Calculated properties

compound; space group; case; functional; result
C1 N1 Ti1 Zr1; P4/mmm, no. 123; -; r²SCAN; "unit-cell parameter a 3.206 Å; c-axis length 4.434 Å"
C1 N2 Nb1 Zr2(010) slab; Imm2, no. 44; 9.1 Å thick; r²SCAN+rVV10; E_vac − E_F 2.69 eV